According to HSE, AlCsP₂S₇ (C2, monoclinic) has a calculated bandgap of 3.69 eV.
At the r2SCAN shifted to the HSE06 gap level, LiGe₂O₆As (C2/c, monoclinic) shows a n_∞ of 1.88, an ε_∞ of 3.52, a RI at 589 nm of 1.91, a Δn (long-wavelength limit) of 0.128, a birefringence Δn at 589 nm of 0.143 and an Abbe number (ν_d) of 36.
At the r²SCAN level, K3CaCd2F9 (P-3m1) shows an effective mass of electrons in the (001) plane of 0.54 m0 and an electron m* (∥ c) of 0.61 m0.
At the r2SCAN+rVV10 level, PtLa₃Te₂ (I4/mmm, tetragonal) shows a distance between the nearest lanthanum and platinum atoms of 2.74 angstrom and a distance between the nearest lanthanum and tellurium atoms of 3.25 angstrom.
According to r²SCAN, NiCdIO₆ (P3̄1c, trigonal) has a volume of 11.9 A^3/atom.
At the r2SCAN+rVV10 level, AgK₃Se₂ (R3̄c, rhombohedral) shows a principal component of the electric field gradient at the selenium site of 16.2 ×10²¹ V/m² and an EFG asymmetry (Se) of 0.00.
According to r²SCAN, Pu₂AgRb₃O₉ (P3̄m1, trigonal) has an abs(m_spin) on Pu (SOC) of 1.16 Bohr magnetons.
At the r²SCAN level, ordered Hf₀.₅Zr₁.₅Cu (P4/mmm, tetragonal) shows a spectral extent of optical hyperbolicity of 0.00 eV and an average interband ε₂ between 800 and 2500 nm of 45.
At the r2SCAN+rVV10 level, Ag₃Gd₂CsTe₅ (Cmcm, orthorhombic) shows a shear modulus of elasticity of 19.3 GPa, a Young's modulus of 49.6 GPa, a Poisson's ratio of 0.28, a D_calc of 6.82 g/cc, an incompressibility K of 37.6 GPa and an A_U of 0.28.
At the r²SCAN level, AgCuSr (P6̄m2, hexagonal) shows a ratio of absorption cross-section to particle volume for a small sphere suspended in water at wavelengths of 400 to 700 nm of 28 μm²/μm³ and a ratio of absorption cross-section to particle volume for a small sphere suspended in water at wavelengths of 700 to 1350 nm of 9.4 μm²/μm³.
At the r²SCAN level, Sc₅SiSe₄ (I4/m, tetragonal) shows an ε″ (interband, 3 eV) of 7.3 and an ε″ (interband, 5 eV) of 7.1.
According to r²SCAN, ordered Zr₁.₅Ti₀.₅Sb (Immm, orthorhombic) has a ⟨V_Bader⟩(Zr) of 17.9 Å^3, a ⟨V_Bader⟩(Ti) of 14.2 Å^3 and a ⟨V_Bader⟩(Sb) of 31.2 Å^3.
At the r²SCAN level, GaCaSr₃ (P4₂/mnm, tetragonal) shows a volume of 43.2 A^3/atom.
According to r2SCAN+rVV10, PtY₆Sb₂ (P6̄2m, hexagonal) has a shear modulus of elasticity of 38.6 GPa, a Young's modulus of 97.9 GPa, a Poisson's ratio of 0.27, a D_calc of 6.58 g/cc, an incompressibility K of 70.3 GPa and an A_U of 0.23.
At the r²SCAN level, Y2ZnSe (Cmcm) shows an unscreened free-carrier plasma energy ħω_p of 3.17 eV, a smallest eigenvalue of the unscreened plasma frequency tensor of 2.60 eV, a lowest plasmon energy of 14.32 eV, a plasmonic figure of merit −ε′/ε″ at 633 nm of 0.60, a solar absorptivity of the opaque material of 46 % and a light transmittance τ_v of a 10 nm layer of 56 %.
According to r²SCAN, SrAg3Ga3 (R-3m) has a DOS at the Fermi level of 0.24 per eV per atom.
According to r²SCAN, Cu₂Ca₆N (P2₁/c, monoclinic) has a n(Cu 3d) per atom summed over filled states of 9.9, an E_F-referenced center of mass of the occupied Cu 3d partial DOS of -2.88 eV, a n(N 2p) per atom summed over filled states of 4.9 and an E_F-referenced center of mass of the occupied N 2p partial DOS of -2.64 eV.
At the r²SCAN level, AlCo₂Pr₂ (C2/c, monoclinic) shows a 11 component of the elastic stiffness tensor in Voigt notation of 104 GPa, a 12 component of the elastic stiffness tensor in Voigt notation of 51.4 GPa, a 13 component of the elastic stiffness tensor in Voigt notation of 55.4 GPa, a 22 component of the elastic stiffness tensor in Voigt notation of 81.9 GPa, a 23 component of the elastic stiffness tensor in Voigt notation of 48.1 GPa and a 33 component of the elastic stiffness tensor in Voigt notation of 109 GPa.
At the r²SCAN level, RhCaSr₂Ba (P4/mmm, tetragonal) shows a CIELAB lightness L* of 74, a CIELAB a* (+ red, − green) of 2, a yellowness (b*) of -7 and a CIELAB chroma of 7.
According to r²SCAN, Ag₃CuSr₂ (Fmmm, orthorhombic) has a spectral extent of optical hyperbolicity of 0.00 eV and an average interband ε₂ between 800 and 2500 nm of 17.
At the r2SCAN+rVV10 level, La5AgBi3 (P63/mcm) shows a saturation magnetisation μ_0M_s of 0.068 T and a spin polarization at the Fermi level of -5 %.
At the r²SCAN level, ZrMnAs2 (P4/nmm) shows an incompressibility of 110 GPa.
At the r²SCAN level, RuMg₂La (Pnma, orthorhombic) shows a heat of formation of -0.21 eV per atom.
At the r²SCAN level, Ru₅V₂SiB₂ (P4/mbm, tetragonal) shows a n(B 2p) per atom summed over filled states of 2.4 and an E_F-referenced center of mass of the occupied B 2p partial DOS of -4.69 eV.